Simulation summary

Within r2SCAN, the recoil ejection of Cl from the surface of initially bare amorphous InGaZnO4, then modified (added HCl: 0.9 per nm²) (kick along the outward normal to the Cl atom, which has 2 Cl-Zn bonds to the surface and is outermost, 1.16 nm² cell at 0 K) (remark: a learned potential made the glass) is found to have a mean length of its Cl-Zn bonds to the surface (before the kick) of 2.36 Å, a Bader charge of the kicked Cl (before the kick) of -0.62 e and a mean Bader charge of the Zn bonded to it (before the kick) of 1.27 e.